Computed values

- Si–Si bond-breaking reaction between water and SiH2(OH)-Si(SiH3)2GeH3 (a cluster representing SiGe) under aqueous conditions, 3 further explicit waters, in pure water, direct path with no adduct: ωB97M-V/SMD//B3LYP-D4 (remark: this method missed its lab check; the change with temperature is unreliable) Gibbs energy of activation at 80 °C taken as the largest increase from the reactants or any preceding minimum 86.5 kJ mol⁻¹, log₁₀(k_TST/s⁻¹) per bond (pure H₂O, 80 °C) 0.1, Gibbs energy of activation at 160 °C taken as the largest increase from the reactants or any preceding minimum 100.5 kJ mol⁻¹, log₁₀(k_TST/s⁻¹) per bond (pure H₂O, 160 °C) 0.8
- RP Ba2HfO4, stress-free, space group I4/mmm, the ideal Ruddlesden-Popper cell's axes a ≤ b: r2SCAN+rVV10 a 4.152 Å, length of lattice vector b 4.152 Å, c-axis lattice constant 13.435 Å, V per formula unit 115.82 Å3
- bare MgO (100) substrate, Cl atom (bonded to Mo) of intact adsorbed MoO2Cl2, coverage 0.71 per nm²: r2SCAN ΔSCF on r2SCAN+rVV10 geometries (remark: not checked against measurements; a bond of the surface opens) initial-state Cl 2p3/2 chemical shift referenced to Mo-bonded Cl in the free MoO2Cl2 molecule -2.17 eV
- unpassivated Ru(0001) surface, reaction Ti(NMe2)3* → Ti(NMe2)2* + NMe2* (further dissociation; following Ti(NMe2)4 → Ti(NMe2)3* + NMe2*; the grafted Ti is bonded to three Ru of the surface), 1.01 nm² cell: rev-vdW-DF2//r2SCAN+rVV10 (remark: not checked against measurements) activation energy barrier (Ea) 0.65 eV, ΔE‡_rev 0.09 eV
- amorphous 2:1:1 indium-gallium-zinc oxide, H atom (of a hydroxyl; nearest O at 0.968 and 2.67 Å; its O has In at 2.13 Å (which has 4 O), In at 2.39 Å (6 O), In at 2.57 Å (6 O)) at interstitial H (charge +1; as a hydroxyl; nearest metals In at 2.6 Å, In at 2.8 Å, In at 2.8 Å, In at 3.0 Å and Ga at 3.1 Å): HSE06 on r2SCAN geometries (remark: such values missed their lab check, which had only other elements; a learned potential made the glass) C_Q(²H) 0.299 MHz, asymmetry ηQ of the quadrupole coupling tensor 0.06
- one Ag atom on a perfect, vacancy-free 1T-HfS2 ML sheet (freestanding): RPBE on r2SCAN+rVV10 geometries (remark: the same calculation in r2SCAN+rVV10 missed its lab check) −ΔE_ads at the most stable site, relative to the free atom 0.69 eV
- thermal atomic layer deposition of iridium on Ir(211) from Ir(MeCp)(chd) with H2O as the co-reactant, doses: 10 Pa for 2 s then 100 Pa for 10 s, with 5 s purges, chd: 1,3-cyclohexadiene: a mean-field microkinetic model on RPBE//rev-vdW-DF2 (worse than guessing on published processes) (remark: this model missed its lab check; every site acts as a step edge in the model; the precursor already loosens a ligand as it lands; the model has no sink for the precursor's carbon, so any that stays limits growth; no growth of Ir, with solid C favoured; that may be false, as this functional puts deposition too far uphill; not yet steady) net Ir gain per ALD cycle at a substrate temperature of 100 °C 0.011 atoms/nm², net Ir gain per ALD cycle at a substrate temperature of 200 °C 0.14 atoms/nm²
- SiCl2F2 adsorbed on Si-terminated NbSi2(10-12): detailed balance with unit sticking on r2SCAN+rVV10//rev-vdW-DF2 (remark: the same calculation in rev-vdW-DF2 missed its lab check on binding energies) log10 k_des (s⁻¹) at 200 °C 13.0, log10 k_des (s⁻¹) at 300 °C 13.4, log10 k_des (s⁻¹) at 400 °C 13.7
- HfO2, tetragonal, S.G. P42/nmc, 3.12% of cation sites occupied by C, stress-free, one quasi-random Hf31CO64 cell: r2SCAN+rVV10 (remark: this method missed its lab check; the tetragonal cell is distorted, and is tetragonal only on average) mean static dielectric constant at fixed strain 28.5, smallest eigenvalue of the static εr tensor at zero strain change 19.0, intermediate principal static dielectric constant (strain-clamped) 30.9, largest principal static dielectric constant at fixed strain 35.5
- reactant complex of the gas-phase abstraction Rh(acac)(cod) + OH → Rh(cyclo[CH2CH2CHCHCH2CHCHCH])(acac) + H2O, doublet; acac: acetylacetonate, cod: 1,5-cyclooctadiene: ωB97M-V//ωB97X-D3(BJ) (remark: not checked against measurements) ΔH(298 K) relative to separated reactants -137.1 kJ mol⁻¹
- θ-TaN(0001), with a full layer of NH in the places of the next N, reaction N-H* + HfCl4 → N-HfCl3* + HCl (first ligand exchange), 0.89 nm² cell: transition-state theory on rev-vdW-DF2//r2SCAN+rVV10 (remark: r2SCAN+rVV10 missed its lab check on barriers; its electronic state is in doubt) common logarithm of the rate constant in s⁻¹ for the adsorbed reactant to cross the barrier at 100 °C 9.2, common logarithm of the rate constant in s⁻¹ for the adsorbed reactant to cross the barrier at 200 °C 10.0, common logarithm of the rate constant in s⁻¹ for the adsorbed reactant to cross the barrier at 300 °C 10.6, common logarithm of the rate constant in s⁻¹ for the adsorbed reactant to cross the barrier at 400 °C 10.9
- AlCl3F adspecies on the Al termination of RuAl(100): rev-vdW-DF2 net Bader charge of the adsorbate -1.35 e, work function shift on adsorption at 1 adsorbate per 1.07 nm² 0.85 eV, highest harmonic vibrational frequency of the adsorbate 452 cm^-1
- a-Al2O3 slab with 7.2 surface OH per nm², Mo(CO)6 adsorbed on a full inhibitor layer of benzenethiol (bound by PhSH + OH* → C6H5S* + H2O; 2.7 per nm²), 1.11 nm² cell: r2SCAN+rVV10 (remark: one patch of a glass that a learned potential made; the slab has a lower form) closest O···H contact, O of the molecule to H of the surface 2.49 Å, precursor Mo height relative to the top of the undisturbed layer (highest heavy atom) -0.5 Å, Bader charge of the adsorbate -0.06 e
- CuAu-I AlGaAs2, Fe-on-Ga substitution (FeGa), an ordered alloy, with the pure elements as reservoirs: r2SCAN with HSE06 band edges (remark: not checked against measurements) defect formation enthalpy with the Fermi energy at midgap 1.62 eV, stable charge state q at midgap EF -1 e
- ZrF4 (β polymorph), (100) surface, ligand transfer F* + AlCl3 → Cl* + AlFCl2, which hands Cl to a top Zr atom (originally bonded to 6 F), 1.54 nm² cell: r2SCAN+rVV10 Bader charge of the reacting Zr atom at the transition state 2.83 e, Bader charge of the reacting F atom at the transition state -0.85 e, Bader charge of the reacting Al atom at the transition state 2.54 e, Bader charge of the reacting Cl atom at the transition state -0.62 e
- addition reaction MoO2F2 + HCl → MoO(OH)ClF2 in the gas phase: ωB97X-D3(BJ) H···Cl separation in the product after cleavage of this bond 3.16 Å, MBO of the broken H–Cl bond in the product 0.00, r(Mo–Cl) for the bond formed in the product 2.29 Å, Mo–Cl Mayer bond order in the product (new bond) 1.02, r(H–O) for the bond formed in the product 0.97 Å, H–O Mayer bond order in the product (new bond) 0.94